Computed values

LuAlSi (Cmcm), neutral Si vacancy, 36-atom cell
functional: HISS
DOS within ~0.4 eV of EF: 0.238 states/eV per atom

triclinic Zr8ZnN4 (P-1), neutral zirconium vacancy (VZr) (site 2 of 2), 26-atom supercell, referenced to the pure elements
functional: PBEsol
remark: doubtful: it relaxed to a cell whose proportions differ from the given one's by over 8%
energy of formation: 3.81 eV

TlSe-type In0.5Ga0.5Se (I4/mcm), neutral interstitial helium (He(i)), 32-atom supercell, referenced to the pure elements
functional: PBEsol
energy of formation: 0.90 eV

MoFe4 (P-1)
functional: EAM (force field)
elastic constant C44: 112.4 GPa
Voigt-Reuss-Hill Poisson ratio ν_VRH: 0.304
polycrystalline P-wave velocity: 5.878 km s⁻¹
transverse acoustic velocity vT in polycrystalline form: 3.121 km s⁻¹
ΘD (elastic): 448.5 K

orthorhombic NbW2Mo3 (Cmmm)
functional: PBEsol
remark: without LO-TO splitting
highest optical phonon frequency at Γ: 267 cm-1

hexagonal TiFeP (P-62m), selenium substituting for phosphorus (SeP) (next to 3 Fe and 6 Ti), substituted fraction x = 1/9
functional: HSE06
ΔE_sub: 1.56 eV

hexagonal NbCuSe2 (P63mc), neutral interstitial hydrogen (H(i)), 32-atom simulation cell
functional: PBEsol
DOS within ~0.4 eV of EF: 0.244 states/eV per atom

tetragonal Y2Rh5As2 (P4/mmm), silver substituting for rhodium (AgRh) (14-fold site), substituted fraction x = 1/20
functional: LAK
remark: doubtful: it includes the strain energy of another functional's geometry
ΔE_sub: 0.32 eV

tetragonal Nb4Sn3 (I4/mmm), neutral niobium vacancy (VNb) (10-fold site), Nb-rich limit, 35-atom supercell
functional: r²SCAN
energy of formation: 1.96 eV

tetragonal copper zinc tin sulfide (Cu2ZnSnS4) (I-42m), ruthenium substituting for tin (RuSn), substituted fraction x = 1/4
functional: PET-OMat-S (machine-learned potential)
ΔE_sub: 1.44 eV

tetragonal Sc2RuPd (P4/mmm)
functional: PET-MAD-S 1.6 (machine-learned potential)
remark: without LO-TO splitting
highest optical phonon frequency at Γ: 313 cm-1

monoclinic Ba4Ag2O (P21/m), neutral barium vacancy (VBa) (14-fold site), 28-atom simulation cell
functional: r²SCAN
DOS within ~0.4 eV of EF: 0.697 states/eV per atom

monoclinic K2YSbTe4 (P2/m), neutral antimony on the yttrium site (SbY), 32-atom supercell, referenced to the pure elements
functional: r²SCAN
energy of formation: 4.25 eV

orthorhombic ordered Mg0.5Cd0.5S0.5Se0.5(100) (Pmn21), 10.4-Å-thick slab
functional: HSEsol
calculated direct gap Eg,dir: 3.090 eV

monoclinic InAu2SnBi(010) (C2/m), 6.7-Å-thick slab
functional: PBEsol
surface energy per unit area: 0.65 J/m²

tetragonal Mg4Rh3Cu (I4/mmm)
functional: SevenNet-0 (machine-learned potential)
minimum optical phonon frequency ω_min at the Γ point (imaginary modes negative): 93.74 cm-1